{"formula": "reaction IrF6* + H* → IrF5* + HF* on the Ir(111) surface", "xc": "RPBE//rev-vdW-DF2", "remark": "the saddle is only one stage's, and another may be higher; DFT didn't follow the whole path", "transition-state energy relative to the separately adsorbed reactants [eV]": 1.21}
{"formula": "Cl impurity in the Σ19 (116)[1-10] symmetric tilt boundary of bcc molybdenum", "case": "1.63 solute atoms per nm²", "xc": "RPBE", "remark": "the same calculation in r2SCAN missed its lab check", "E_seg at the most stable site (reference: most stable site in bulk Mo, negative = bound) [eV]": -2.79}
{"formula": "electron-attachment-induced cleavage of vapor-phase SiH2FCl into neutral SiHFCl and the atomic hydrogen anion", "xc": "PBE0-D3(BJ)//ωB97X-D3(BJ)", "remark": "not checked against measurements", "thermochemical onset at 0 K [eV]": 3.19}
{"formula": "near-interface Si dangling bond with three C back-bonds at Al2O3/4H-SiC(0001)", "case": "0.8 Å into the 4H-SiC from interface 1, the Si face, (0001), of 4H-SiC against Al2O3, total charge 0, reaction: Si• + H2 → Si-H + H", "xc": "RPBE + transition-state theory with a kT/h prefactor", "remark": "one path at one site in one model; the same calculation in HSE06 missed its lab check", "order of magnitude, log10(k/s⁻¹), of the forward rate with zero-point vibrational energy correction at 125 °C": 6.2, "order of magnitude, log10(k/s⁻¹), of the forward rate with zero-point vibrational energy correction at 400 °C": 9.2}
{"formula": "Pd2Sn", "sg": "Pnma, orthorhombic", "case": "r2SCAN structure, axes b < a < c", "xc": "PBEsol", "ballistic conductance per unit area across the (001) plane [×10¹⁵ S/m²]": 0.462, "ballistic conductance per unit area across the (100) plane [×10¹⁵ S/m²]": 0.539, "ballistic conductance per unit area across the (010) plane [×10¹⁵ S/m²]": 0.565, "ballistic conductance per unit area across the (110) plane [×10¹⁵ S/m²]": 0.567, "ballistic conductance per unit area across the (101) plane [×10¹⁵ S/m²]": 0.502, "ballistic conductance per unit area across the (011) plane [×10¹⁵ S/m²]": 0.544}
{"formula": "gas-phase EI fragmentation pathway RuOBr4 + e⁻ → RuOBr3 + Br⁺ + 2e⁻", "xc": "B2GP-PLYP-D3(BJ)//ωB97X-D3(BJ)", "remark": "not checked against measurements", "thermochemical onset at 0 K [eV]": 13.23}
{"formula": "α-Al2O3", "case": "Nb(Al) defect, charge -1, 3 unpaired electrons, no free-carrier scattering, 1e20 defects/cm³, averaged over directions", "xc": "r²SCAN + T-matrix and Boltzmann transport", "remark": "this method missed its lab check on dopants that give free carriers; the defect's scattering is probably a little low; leaves out scattering by the defect's spin or reorientation", "phonon thermal conductivity at 200 K [W/m-K]": 45.6, "phonon thermal conductivity at 400 K [W/m-K]": 21.2, "phonon thermal conductivity at 600 K [W/m-K]": 14.6}
{"formula": "adsorbate-free Co(0001)", "case": "Cl atom (in BCl; bonded to B) of reacted BCl3 (split into BCl (on Co) and 2 × Cl (on Co)), coverage 1.19 per nm²", "xc": "PBEsol ΔSCF on r²SCAN+rVV10 geometries", "remark": "its lab check passed, but had no case like this; other products may be lower", "binding energy Eb of the chlorine 2p3/2 level with respect to the Fermi energy after calibration to one experimental line [eV]": 199.06}
{"formula": "the aqueous conversion of [Sn(C3H4N2)(OH)(H2O)]⁺ (trigonal pyramidal, singlet, ligand bound by 1 ring N, protonated at ring N) to [Sn(C3H4N2)(OH)(H2O)2]⁺ (seesaw, singlet, ligand bound by 1 ring N, protonated at ring N)", "case": "balanced by liquid water; ligand, in any protonation state: imidazole", "xc": "ωB97M-V/SMD//B3LYP-D4 with 12 explicit outer waters and a learned potential's vibrations", "remark": "not checked against measurements; unsure by about 10 kJ/mol", "standard Gibbs energy change at 25 °C [kJ/mol]": 16.0}
{"formula": "Cu2O(100) with 5.6 bridging OH per nm² (a model of copper's native oxide)", "case": "H2O adsorbed on a full inhibitor layer of acetylacetone (enol) (bound by Hacac + OH* → C5H7O2* + H2O; 2.8 per nm²), 1.43 nm² cell", "xc": "r²SCAN+rVV10", "shortest adsorbate–surface H–O distance (H of the adsorbate, O of the surface) [Å]": 1.72, "shortest adsorbate–surface O–H distance (O of the adsorbate, H of the surface) [Å]": 1.89, "adsorbate net charge from Bader analysis [e]": -0.04}
{"formula": "rutile TiO2 with 1 B for Ti and 1 Ta for Ti in 8 formula units", "case": "lowest arrangement found, stress-free, space group P1, the ideal rutile cell's axes a ≤ b", "xc": "r²SCAN+rVV10", "remark": "not checked against measurements; undoped rutile TiO2 comes out much too soft; includes local shifts around the defects", "average Ti polar off-centering along a [Å]": 0.009, "average Ti polar off-centering along b [Å]": 0.023, "mean polar displacement Δ_Ti along c [Å]": 0.051}
{"formula": "gas-phase reaction SiH2I2 + HF → SiHFI2 + H2", "xc": "r²SCAN-D4//PBE0-D3(BJ)", "reaction enthalpy at 298 K [kJ/mol]": -125.1}
{"formula": "gaseous RuOI2⁻", "case": "doublet, anion of: diiodooxoruthenium", "xc": "PBE0-D3(BJ)//ωB97X-D3(BJ)", "change in electronic energy from doublet to quartet [eV]": 0.22}
{"formula": "alpha-quartz SiO2", "case": "Cu(i) defect, net spin 0 μB at charge +1 and 1 μB at charge 0", "xc": "DD-r²SCAN", "remark": "one charge is never the lowest (negative U); from an extrapolated curve; such values missed their lab check", "reorganization energy in charge state 0, from the optimized geometry of charge state +1 [eV]": 1.76}
{"formula": "the gas-phase reaction MoOI3 → MoOI2 + I", "xc": "CCSD(T)//PBE0-D3(BJ)", "remark": "not checked against measurements", "reaction enthalpy at 298 K [kJ/mol]": 206.2}
{"formula": "Cd-doped InP (F-43m, 6.25% of In sites substituted, 1.2×10²¹ cm⁻³)", "case": "periodic array of neutral dopants, at the undoped r2SCAN+rVV10 lattice, no spin-orbit coupling", "xc": "LAK on r²SCAN geometries", "remark": "not checked against measurements", "EV − EF [eV]": 0.232, "depth of EF below the CB edge [eV]": 1.807}
{"formula": "amorphous In-Ga-Zn oxide (In:Ga:Zn = 1:3:6)", "case": "Zn atom (bonded to 3 O; 2.50 Å from the defect) at interstitial H (charge -1; as a hydroxyl; nearest metals Zn at 2.5 Å, Zn at 2.5 Å, Zn at 2.6 Å, Zn at 2.8 Å and Zn at 3.0 Å)", "xc": "r2SCAN", "remark": "not checked against measurements; a learned potential made the glass; it may ionize in a larger cell; metals trap two of the electrons, and in HSE06 such forms are almost never as stable as charge +1; without the cell's charged background, about 0.2 eV higher per unit of positive charge; with the core hole its sign may differ", "initial-state contribution to the Zn 1s binding energy shift from the average over Zn atoms in the defect-free film [eV]": -0.12, "Zn 1s binding energy shift without final-state effects, relative to the same atom in the absence of the defect [eV]": -0.38}
{"formula": "isolated neutral Sr–Hf diatomic system", "case": "lowest electronic state found, relative to the separate atoms", "xc": "scalar-relativistic MP2", "remark": "not checked against measurements", "energy relative to the separated atoms at R = 1 Å [eV]": 221.6}
{"formula": "the aqueous cleavage of the Ta-O bond of TaO(OH)2-OTaO(OH)2 (a cluster model of Ta2O5) by H2SO4", "case": "3 further explicit waters, etchant at 1 mol/L, its parts already together, a path on which the metal first binds the new group", "xc": "r²SCAN-D4/SMD//B3LYP-D4", "remark": "this method missed its lab check; the change with temperature is unreliable; the metal has fewer neighbors than in many solids, so may react far more easily than its film; the metal may hold too few waters; ωB97M-V's barriers on metals are below measured ones; forms with a further bridge, which can be much lower, were left out", "log10 of the reaction rate per bond in 1/s from the Eyring equation at 80 °C with the preassociated etchant complex at 1 M": 4.6, "log10 of the reaction rate per bond in 1/s from the Eyring equation at 160 °C with the preassociated etchant complex at 1 M": 6.1}
{"formula": "non-crystalline Ga-Zn oxide with Ga and Zn in a 1:1 molar ratio", "xc": "r2SCAN", "remark": "a learned potential made the glass", "share of O atoms that are 2-coordinate [%]": 1, "share of O atoms that are 3-coordinate [%]": 65, "share of O atoms that are 4-coordinate [%]": 34}
{"formula": "freestanding HfO2 membrane with (001) faces and 3 cation layers, derived from the polar oIII polymorph (Pca2_1)", "case": "polar axis c, with 1 × (OH⁻ added on the positive face and H⁺ added on the negative face) per 26 Å² cell", "xc": "r²SCAN+rVV10", "remark": "not checked against measurements", "bulk-normalized polar displacement at the slab center (component along the bulk polarization) [%]": 113, "mid-film cation–anion polar displacement (in-plane magnitude) [Å]": 0.025, "mid-slab polar offset of cations from anions in the direction of the positive surface [Å]": 0.326}
{"formula": "unpassivated AlN(10-10) surface", "case": "reaction MoO2Cl2 → MoO2Cl* + Cl* (dissociative adsorption), 0.93 nm² cell", "xc": "r²SCAN+rVV10", "remark": "not checked against measurements", "product energy referenced to the separated reactants [eV]": -4.76}
{"formula": "gas-phase reaction Ti(N(CH3)2)2Cl2 → Ti(CH3NCH2)(N(CH3)2)Cl2 + H", "xc": "a collision-limit estimate on r²SCAN-D4//PBE0-D3(BJ) with Lindemann falloff", "remark": "not checked against measurements", "log₁₀ kub (s⁻¹), upper bound at T = 300 °C and p(N2) = 100 Pa": -14.1}
{"formula": "the reaction CH3CH* → CH3C* + H* on Si-terminated tetragonal MoSi2(112)", "xc": "harmonic transition-state theory on r²SCAN+rVV10//rev-vdW-DF2", "remark": "the same calculation in rev-vdW-DF2 missed its lab check on barriers", "decadic logarithm of the forward rate coefficient in s⁻¹ at 200 °C": 5.2, "decadic logarithm of the forward rate coefficient in s⁻¹ at 300 °C": 6.6, "decadic logarithm of the forward rate coefficient in s⁻¹ at 400 °C": 7.6, "log10(k_rev/s⁻¹) at 300 °C, per site at unit coverages": 2.8}